First-principles data

| Crystal | Space group | Method | Atomic volume [Å3/atom] |
|---|---|---|---|
| Pt2Ni3Al5 | P4/mmm, #123 | r²SCAN | 12.8 |